formula, theory, remark, result, lab value
Pnma MoO3(100) on P63/mmc SrCuAs(10-10), r2SCAN+rVV10, -, interface separation energy 1.17 J m⁻²; shortest interatomic distance across the interface 1.89 Å; interfacial dipole energy 3.15 eV, -
wurtzite-type ZnO (10−10)–Rh (111) interface, r2SCAN+rVV10, this method failed a lab check: a work of adhesion's change between two substrates, work of interfacial separation per unit area 1.86 J m⁻²; Wad (capped at 2γ_metal) 1.86 J m⁻²; contact angle θ 108 degrees, -
P-6m2 NbN(10-10) on Pnma BaH2(001), r2SCAN+rVV10, this method failed a lab check: work of separation, interface separation energy 0.76 J m⁻², -
AlAs (110) with a LaSe (100) overlayer, r2SCAN+rVV10, this method failed a lab check: work of separation, interface separation energy 0.91 J m⁻², -
Ta (110) with a Re (0001) overlayer, r2SCAN+rVV10, -, interface separation energy 5.65 J m⁻²; shortest interatomic distance across the interface 2.58 Å; Φ(Re) − Φ(Ta) 0.22 eV, -
Im-3m W(110) on P63mc Al4SiC4(10-10), r2SCAN+rVV10, this method failed a lab check: work of separation, interface separation energy 3.33 J m⁻², -
Bi(0001) on MgO(001) (rock salt structure), r2SCAN+rVV10, this method failed a lab check: a work of adhesion's change between two substrates, work of interfacial separation per unit area 0.33 J m⁻²; Wad (capped at 2γ_metal) 0.33 J m⁻²; contact angle θ 87 degrees, "Bi on MgO: work of adhesion 0.032 J/m² (single crystal, (110) face, 873 K, liquid metal, from contact angle)"
ScAuSn (110) with a tetragonal ZrO2 (100) overlayer, r2SCAN+rVV10, -, interface separation energy 1.87 J m⁻²; shortest interatomic distance across the interface 2.09 Å; interfacial dipole energy -2.11 eV, -
hexagonal MoS2 (0001) with an AlAs (110) overlayer, r2SCAN+rVV10, -, interface separation energy 0.25 J m⁻²; shortest interatomic distance across the interface 3.44 Å; interfacial dipole energy -0.11 eV, -
VFeSb (110) with a Pt (110) overlayer, r2SCAN+rVV10, this method failed a lab check: work of separation, interface separation energy 4.15 J m⁻², -
F-43m CdTe(110) on P-4m2 Si3Ge(112) [diamond structure (110)], r2SCAN+rVV10, -, interface separation energy 1.13 J m⁻²; shortest interatomic distance across the interface 2.46 Å; interfacial dipole energy -0.66 eV, -
Sb(0001) on TaN-ended TaN(10−11) (tungsten carbide structure), r2SCAN+rVV10, -, work of interfacial separation per unit area 1.40 J m⁻²; Wad (capped at 2γ_metal) 0.60 J m⁻²; contact angle θ 0 degrees; film–substrate separation 2.54 Å, -
CoS2 (100) with an AlB2-type YSi2 (10-10) overlayer, r2SCAN+rVV10, -, interface separation energy 1.37 J m⁻²; shortest interatomic distance across the interface 2.32 Å; Φ(YSi2) − Φ(CoS2) -0.28 eV, -
Pm-3m LaPb3(110) on P21/c La2SiO5(100), r2SCAN+rVV10, this method failed a lab check: work of separation, interface separation energy 0.89 J m⁻², -
I-42m Cu2CdGeTe4(103) on P63/mmc MoS2(0001), r2SCAN+rVV10, -, interface separation energy 0.25 J m⁻²; shortest interatomic distance across the interface 2.28 Å; interfacial dipole energy 0.11 eV, -
La2Zr2O7 (110) with a ThN (100) overlayer, r2SCAN+rVV10, this method failed a lab check: work of separation, interface separation energy 1.53 J m⁻², -
Mo3Te4 (10-11) with a Sr3SnO (100) overlayer, r2SCAN+rVV10, -, interface separation energy 1.75 J m⁻²; shortest interatomic distance across the interface 3.11 Å; Φ(Sr3SnO) − Φ(Mo3Te4) -2.09 eV, -
CaCrO4 (110) with a BaPbO3 (110) overlayer, r2SCAN+rVV10, -, interface separation energy 0.83 J m⁻²; shortest interatomic distance across the interface 2.20 Å; interfacial dipole energy -1.08 eV, -
CuPN2 (100) with a BaMg2P2 (0001) overlayer, r2SCAN+rVV10, -, interface separation energy 2.71 J m⁻²; shortest interatomic distance across the interface 2.04 Å; interfacial dipole energy -1.77 eV, -
BaO (100) with a Ba3P2O8 (0001) overlayer, r2SCAN+rVV10, -, interface separation energy 0.45 J m⁻²; shortest interatomic distance across the interface 2.61 Å; interfacial dipole energy -0.66 eV, -
WSe2 (0001) with a TaB2 (10-11) overlayer, r2SCAN+rVV10, this method failed a lab check: work of separation, interface separation energy 0.61 J m⁻², -
Sn-terminated 211 MAX-type Zr2SnC (0001)–Ag (111) interface, r2SCAN+rVV10, -, work of interfacial separation per unit area 1.95 J m⁻²; Wad (capped at 2γ_metal) 1.95 J m⁻²; contact angle θ 55 degrees; film–substrate separation 2.49 Å, -
Pmmn Cu3Al(100) on R-3m PdCoO2(01-12), r2SCAN+rVV10, -, interface separation energy 2.24 J m⁻²; shortest interatomic distance across the interface 1.89 Å; Φ(Cu3Al) − Φ(PdCoO2) -0.10 eV, -
La2Zr2O7 (110) with a GeSe (001) overlayer, r2SCAN+rVV10, -, interface separation energy 0.65 J m⁻²; shortest interatomic distance across the interface 1.87 Å; interfacial dipole energy 1.47 eV, -
Na2Se (111) with an AlGaAs2 (001) [zincblende (100)] overlayer, r2SCAN+rVV10, -, interface separation energy 0.50 J m⁻²; shortest interatomic distance across the interface 2.43 Å; interfacial dipole energy 1.80 eV, -
Bi4Se3 (0001) with a NbIr3 (111) overlayer, r2SCAN+rVV10, -, interface separation energy 1.89 J m⁻²; shortest interatomic distance across the interface 2.64 Å; Φ(NbIr3) − Φ(Bi4Se3) 0.84 eV, -
Immm V3B4(001) on P21/c As2Se3(010), r2SCAN+rVV10, this method failed a lab check: work of separation, interface separation energy 2.67 J m⁻², -
AlSb (110) with a NdHg (110) overlayer, r2SCAN+rVV10, this method failed a lab check: work of separation, interface separation energy 1.46 J m⁻², -
V3B2 (110) with a Pb (110) overlayer, r2SCAN+rVV10, -, interface separation energy 2.68 J m⁻²; shortest interatomic distance across the interface 2.71 Å; Φ(Pb) − Φ(V3B2) -1.10 eV, -
monoclinic Al2O3 (100) with an AlInP2 (001) [zincblende (100)] overlayer, r2SCAN+rVV10, -, interface separation energy 0.54 J m⁻²; shortest interatomic distance across the interface 2.35 Å; interfacial dipole energy 0.58 eV, -
Fm-3m VH2(111) on R-3 ZnGeO3(0001), r2SCAN+rVV10, this method failed a lab check: work of separation, interface separation energy 0.99 J m⁻², -
RbPrSe2 (10-14) with an YPt2 (110) overlayer, r2SCAN+rVV10, this method failed a lab check: work of separation, interface separation energy 1.24 J m⁻², -